Computed values

Calculations on the H–Zn complex (H_i–Zn_Al) in α-aluminium oxide (R-3c) (charge +1, spin 1/2, about C1 symmetry, nucleus: O with 3 Al at 1.87 to 1.90 Å and 1 Zn at 2.23 Å, 2.63 Å from the atom with the most spin) with r2SCAN on HSE06 geometries (remark: in a test radical the isotropic part was over 25% off the all-electron value) yield an isotropic ¹⁷O hyperfine coupling a of -9.00 MHz and an axial ¹⁷O hyperfine coupling b (A∥ = a + 2b) of -7.91 MHz.

Calculations on Cd at the Ge position (CdGe) in orthorhombic germanium monoselenide with G₀W₀@r2SCAN + r2SCAN+rVV10 relaxation energies (remark: a charge may not be stable; not converged with the cell's size; not checked against measurements) yield a transition level above valence band (0/-1) of 1.18 eV and a transition level above valence band (-1/-2) of 1.29 eV.

With binary-encounter-Bethe (BEB) theory on G0W0 levels//ωB97X-D3(BJ), we obtain for gaseous SnH2(SiH3) (name: dihydrido(silyl)tin) (remark: not checked against measurements) a total electron-impact ionization cross section at 70 eV of 10.1 Å², a total electron-impact ionization cross section at 100 eV of 9.14 Å², a total electron-impact ionization cross section at 200 eV of 6.52 Å², a total electron-impact ionization cross section at 500 eV of 3.52 Å² and a total electron-impact ionization cross section at 1000 eV of 2.06 Å².

With LAK on r2SCAN geometries, we obtain for an O atom (bonded to 2 In and 2 Zn; 2.15 Å from the defect) at an O vacancy (charge +2; the missing O was bonded to 1 In and 3 Zn; nearest metals Zn at 2.0 Å, Zn at 2.1 Å, Zn at 2.5 Å, In at 2.8 Å and In at 2.9 Å) in amorphous In-Zn oxide (In:Zn = 1:2) (remark: such values missed their lab check; a learned potential made the glass; includes a lasting rearrangement of the glass) a quadrupole coupling C_Q of ¹⁷O of 2.84 MHz.

With DFT-HSE06, we obtain for Sc at the Al position (ScAl) in rhombohedral lanthanum aluminum oxide (R-3c) (global-minimum configuration found for each charge state) (remark: rough, as the host's stress is far from linear; the supercell may bias an open shell's anisotropy; not checked against measurements) a slope of the formation energy with tensile biaxial strain in the (001) plane (charge +1, Fermi level at the valence band top) of -312 meV/%, a slope of the formation energy with tensile strain under uniaxial stress along [100] (charge +1, Fermi level at the valence band top, minimum over orientations) of -75 meV/% and a slope of the formation energy with tensile strain under uniaxial stress along [100] (charge +1, Fermi level at the valence band top, maximum over orientations) of -65 meV/%.

Calculations on the etch step (*O)2SiF2 + HF(g) + NH3(g) → (*O)SiF3 + *OH + NH3(g) (HF breaking the Si-O back bond, with NH3 as the proton's relay; once the site has reacted with 1 HF) on amorphous SiO2 with 4.1 F per nm² (at the Si that starts bonded to F at 1.56, F at 1.57, O at 1.60 and O at 1.60 Å, whose 1.60 Å bond breaks, 1.45 nm² cell) with HSE06-D3(BJ)//r2SCAN+rVV10 with a ωB97M-V cluster correction (remark: not checked against measurements; one patch of a glass that a learned potential made; one site of one small amorphous model; the surface is metastable, as it has a lower form) yield a co-adsorption energy of both molecules before reaction (negative if bound) of -1.06 eV, a reaction energy (from the separated reactants to the separated products) of -0.64 eV, a reaction energy (from the separated reactants to the adsorbed products, before desorption) of -1.18 eV and a desorption energy of the gaseous product of 0.54 eV.

Calculations on the reaction SiH2I2* → SiH2I* + I* on Si-terminated MnP-type RhSi(011) (axes b < a < c) precovered with 4.4 CH2CHCH2 per nm² (supercell area of 1.58 nm²) with optB88-vdW//rev-vdW-DF2 (remark: not checked against measurements; the layer rearranges into a higher form than its reference, and a lower one may exist) yield a reaction energy (each species adsorbed separately) of -0.08 eV.

Calculations on an In dangling bond (backed by two P and one O) with added Cl near the interface of Al2O3 on In-terminated InP(001) (0.4 Å into the InP from interface 1, the upper cation-terminated (001) face of InP against Al2O3) with DFT-HSE06 (remark: one site in one model; the passivant also bonds to other atoms) yield a net spin moment (charge state 0) of 0.00 μB, a length of the Cl atom's shortest bond, to In (charge state 0) of 2.557 Å and an intrinsic atomic orbital (IAO) charge of the Cl atom (charge state 0) of -0.28 e.

With r2SCAN ΔSCF on HSE06 geometries, we obtain for a Ga atom (bonded to 1 O at 1.91 Å and 3 N at 1.93 to 1.94 Å; bonded to the added O; 1.7 Å into the GaN from the interface at the N face (000-1) of GaN) at an N dangling bond (backed by three Ga) with O in place of the N (charge 0; 1.2 Å into the GaN from the interface at the N face (000-1) of GaN) in a stack of Al2O3/GaN(0001) (remark: atoms' shifts narrowly missed their lab check; one small model of the interface; the glass has partly ordered) a core-level Ga 2p binding-energy shift (relative to the mean line inside the GaN without the defect) of 0.39 eV.

With DFT-HSE06, we obtain for Ga substituting for Hf near the a-HfO2/a-InGa3Zn2O8 interface (interface 1, depth 1.7 Å into a-HfO2, 5 oxygen neighbors) (remark: one site in one model) a net spin moment (charge state 0) of 1 μB, a length of the Ga atom's shortest bond, to O (charge state 0) of 1.843 Å, an intrinsic atomic orbital (IAO) charge of the Ga atom (charge state 0) of 1.07 e and a largest Hirshfeld spin of one atom, on O (charge state 0) of 0.77 μB.

Calculations on iron impurity atoms dissolved in RuSi (ruthenium monosilicide) (Pm-3m) (chemical potentials bounded by the elemental phases or spontaneous vacancy formation, competing compounds not considered) with DFT-r2SCAN (remark: not checked against measurements) yield an equilibrium activation energy of diffusion as an interstitial, from its most stable site (Ru-rich) of 6.47 eV and an equilibrium activation energy of diffusion as an interstitial, from its most stable site (Si-rich) of 6.74 eV.

With harmonic transition-state theory on rev-vdW-DF2, we obtain for the decomposition of surface-bound HCHO to surface-bound HCO and H on Mo(110) with 1.7 coadsorbed C6H6 per nm² (supercell area of 1.75 nm²) (remark: this method missed its lab check on clean surfaces' barriers; any barrier to entering the layer is left out) a log10 of the reaction probability per collision from the gas (300 °C, if the layer doesn't block it) of 0.0.

Calculations on an O atom (bonded to 3 Ga; 2.75 Å from the defect) at an O vacancy (charge +2; the missing O was bonded to 3 Ga; nearest metals Ga at 1.8 Å, Ga at 2.1 Å, Ga at 2.4 Å, Ga at 2.8 Å and Ga at 3.3 Å) in amorphous Ga2O3 with HSE06 on r2SCAN geometries (remark: such values missed their lab check; a learned potential made the glass; the structure isn't a minimum in HSE06; includes a lasting rearrangement of the glass) yield a quadrupole coupling C_Q of ¹⁷O of 5.89 MHz.

With r2SCAN with a full core hole, we obtain for an O atom (neighbours Ga at 1.85 Å (which has 4 O), In at 2.09 Å (5 O), In at 2.14 Å (5 O)) in non-crystalline In–Ga–Zn oxide with [In]:[Ga]:[Zn] = 2:3:1 (defect-free quenched configuration #7, spectral broadening 1 eV, measured ZnO peak used as the energy calibration standard) (remark: such values missed their lab check; a learned potential made the glass) a peak energy of the O K-edge absorption (5th of 5 peaks) of 545.9 eV.

Calculations on ZrO2 (polar orthorhombic Pca2₁) doped with Ga on 6.25% of the cation sublattice and charge-balanced by vacancies on 1.56% of O sites (film constrained in plane to the (001) net of the polar phase, biaxially strained by -3%, own lowest-energy orientation, alloy modeled by one Zr30Ga2O63 SQS) with DFT (LDA) (remark: not checked against measurements) yield an energy relative to the polar Pca21 film of -57.5 meV per formula unit.

Calculations on a C atom (bonded to O and Ni) of intact adsorbed Ni(CO)4 on pristine NiSi(010) in the Pnma setting with b as the smallest lattice parameter (adsorption density 0.89 nm⁻²) with RPBE ΔSCF on r2SCAN+rVV10 geometries (remark: not checked against measurements; the thin slab distorts; the surface is metastable, as it has a lower form; partly dissociated, with a bond stretched by over 18%; at best metastable, as a reacted form is lower) yield a core-level C 1s binding-energy shift (relative to C bonded to O and Ni in gaseous Ni(CO)4, after adding the adsorbate-free surface's work function) of -2.94 eV.